Simulation summary

formula & symmetry & theory & result \\
\hline
Ca$_2$MnO$_6$Tc & P2$_1$/m & r2SCAN+U & ρ$_{calc}$ 4.94 g/cm³; Fermi-level density of states 0.173 per eV per atom \\
GdNiSn & Pnma & r2SCAN & net magnetic moment μ 0.00 Bohr magnetons per atom \\
In$_5$Li$_5$Pd$_6$ & C2/m & r2SCAN+rVV10 & V/N 16.1 Å^3/atom \\
Cs$_4$Pb$_5$ & P2$_1$ & r2SCAN & net magnetic moment μ 0.00 Bohr magnetons per atom \\
HfMoO$_7$Se & P1 & r2SCAN+D4 & ρ$_{calc}$ 4.76 g/cm³; decomposition energy ΔE$_d$ (compound minus competing phases) 34 meV atom⁻¹ \\
Ba2GdCu3O7 & Pmmm & r2SCAN & calculated VBM–CBM gap 0.00 eV \\
CrMn$_2$N$_5$Ti$_2$ & Cm & r2SCAN+rVV10 & formation energy per atom -1.21 eV per atom \\
BrI$_3$Rb$_4$ & R-3m & HSE06 & calculated minimum direct energy gap 4.95 eV \\
V4WGaC4 & P-6m2 & r2SCAN & formation energy per atom -0.48 eV per atom \\
ZrH2Si2O5 & C2 & r2SCAN+D4 & E$_{exf}$ 11.9 meV Å⁻² \\
AgCo$_2$F$_6$ & P1 & r2SCAN+U & ρ$_{calc}$ 4.81 g/cm³; decomposition energy ΔE$_d$ (compound minus competing phases) 32 meV atom⁻¹ \\
PbICl & Pnma & PBE & V/N 36.1 Å^3/atom \\
O$_3$SbTl & P-31c & HSE06 & calculated minimum direct energy gap 3.27 eV \\
In$_3$Ni$_2$Sn & Fmm2 & r2SCAN & shear modulus G 35 GPa; Young's modulus E 94 GPa \\
AgCu$_2$Na$_3$O$_6$ & Pmmm & r2SCAN+rVV10 & ρ$_{calc}$ 4.74 g/cm³; decomposition energy ΔE$_d$ (compound minus competing phases) 59 meV atom⁻¹; cohesive energy per atom 3.68 eV per atom \\
Cr5O8 & P-1 & r2SCAN & ρ$_{calc}$ 5.10 g/cm³ \\